First-principles data

Formula  Case  Method  Remark  Mean ICOHP of the intact W–W back bonds before modification, for surface W bonded to 1 F of the added atoms [eV]  Mean ICOHP of the intact W–W back bonds after modification, for surface W bonded to 1 added F [eV]
W(100) + 2.5 F/nm² (adsorbed on the bare surface)  in-plane supercell area: 0.80 nm2  r²SCAN+rVV10  from a provisional projection; r2SCAN+rVV10's magnetism here may be an artefact  -2.53  -2.32